crystal & space group & case & method & result \\
\hline
W$_{3}$Pd$_{2}$ & No. 139 & - & r²SCAN & lattice parameter along the a axis 2.697 Å; cell parameter along the c axis 21.03 Å; theoretical density 16.60 g/cc; mean nearest-neighbour (NN) spacing 2.697 Å; smallest first-neighbour distance of palladium 2.697 Å; maximum first-shell Pd–neighbour separation r$_{max}$ 2.839 Å \\
AgPtCuAl$_{5}$ & No. 99 & +0.75% uniaxial deformation along [001] & r²SCAN & lattice parameter along the a axis 2.822 Å; cell parameter along the c axis 15.11 Å; theoretical density 6.920 g/cc; mean nearest-neighbour (NN) spacing 2.676 Å; smallest first-neighbour distance of platinum 2.650 Å; maximum first-shell Pt–neighbour separation r$_{max}$ 2.822 Å \\
NaCdPS4 & I-4 & - & HSE06 & lattice parameter along the a axis 6.410 Å; cell parameter along the c axis 9.196 Å; theoretical density 2.590 g/cc; mean nearest-neighbour (NN) spacing 2.214 Å \\
CdSnZn$_{2}$Te$_{4}$ & No. 82 & - & HSE06 & lattice parameter along the a axis 6.579 Å; cell parameter along the c axis 12.70 Å; theoretical density 5.269 g/cc; mean nearest-neighbour (NN) spacing 2.747 Å; smallest first-neighbour distance of cadmium 2.870 Å; maximum first-shell Cd–neighbour separation r$_{max}$ 2.870 Å \\
Pt$_{4}$Ni$_{4}$Ga & No. 139 & - & r²SCAN & lattice parameter along the a axis 7.846 Å; cell parameter along the c axis 3.827 Å; theoretical density 15.29 g/cc; mean nearest-neighbour (NN) spacing 2.532 Å \\
Hf$_{2}$VS$_{2}$Se$_{4}$ & No. 164 & -1.6% uniaxial deformation along [0001] & r2SCAN+D3(BJ) & lattice parameter along the a axis 3.621 Å; cell parameter along the c axis 17.72 Å; theoretical density 6.501 g/cc; mean nearest-neighbour (NN) spacing 2.557 Å; smallest first-neighbour distance of sulfur 2.524 Å; maximum first-shell S–neighbour separation r$_{max}$ 2.524 Å \\
Cu$_{5}$Ge & No. 155 & - & GGA-PBEsol & lattice parameter along the a axis 4.440 Å; cell parameter along the c axis 12.52 Å; theoretical density 9.100 g/cc; mean nearest-neighbour (NN) spacing 2.553 Å \\
NiCuSn$_{2}$ & No. 11 & - & GGA-PBEsol & lattice parameter along the a axis 5.071 Å; unit-cell edge length b 3.987 Å; cell parameter along the c axis 7.091 Å; theoretical density 8.903 g/cc; mean nearest-neighbour (NN) spacing 2.573 Å; β angle of the conventional unit cell 110.6 degrees \\